| formula | symmetry | system | functional | result | measured |
|---|---|---|---|---|---|
| CuC₂N₂Te₂ | - | 2D form | DFT-LDA | formation energy 0.55 eV per atom | - |
| VTiO₄ | #65 | - | PBEsol+U | magnetic moment 0.17 μB per atom | - |
| SnZnCSe | #24 | - | PET-OMAD-S (machine-learned potential) | formation energy 0.27 eV per atom | - |
| gamma-titanium aluminide | #123 | +2% axial strain along [100] at fixed cross-section | revTPSS | calculated band gap 0.00 eV | unstrained TiAl (phase not stated): band gap 0 eV (metallic, no gap) |
| CrCoSi₂ | #4 | shear strain of +4.5% between the [001] and [010] directions | DFT (PBE) | density of states within about 0.2 eV of the Fermi level 0.730 states/eV per atom; spin polarisation near the Fermi level -13.28 %; largest spin moment on one atom 0.452 μB; energy relative to the unstrained cell 7.893 meV/atom; shear stress 4.824 GPa | - |
| SnGeSe2 | - | sheet, +3.6% biaxial strain in its plane | rev-vdW-DF2 | mean distance to the nearest neighbour 2.618 Å; height between the outermost atoms 8.305 Å; shortest distance from Sn to its first shell of neighbours 2.736 Å | - |
| ZrSiC₂ | #156 | - | HSE06@PBE | calculated band gap 1.90 eV | - |
| ZnHgCdTe₃ | #44 | under biaxial strain of +1.5% in the (001) plane | r2SCAN meta-GGA | hole mass (harmonic mean over directions) 0.138 m_e; energy relative to the unstrained cell 1.980 meV/atom; mean in-plane stress, positive in tension 0.657 GPa | - |